Simulation summary

compound & functional & energy relative to the initial configuration [eV] \\
\hline
Si: the Si(001) surface with 2 B, 1 Si and 3 H added, structure d45624 & r²SCAN & -0.82 \\